First-principles data

According to GGA-PBEsol, Zr$_2$Ta$_5$C$_7$ (C2/m) has an a-axis length of 10.55 Å, a b of 3.182 Å, a c lattice constant of 9.537 Å, a mass density of 12.21 g/cm3, an average distance from each atom to its closest neighbor of 2.224 Å and a β (conventional cell) of 95.80 deg. At the optB88-vdW level, a two-dimensional crystal of bismuth(III) chloride shows a valence band maximum below the vacuum level of 8.05 eV. At the GGA-PBEsol level, InGaAl2O6 (R3) (-0.75% biaxial strain in the (0001) plane) shows a relative change in the (0001) interplanar spacing of 0.521 %. At the GGA-PBE level, LaYCr2O6 (R3) (at 2.5 GPa) shows a net magnetic moment μ of 0.00 Bohr magnetons per atom.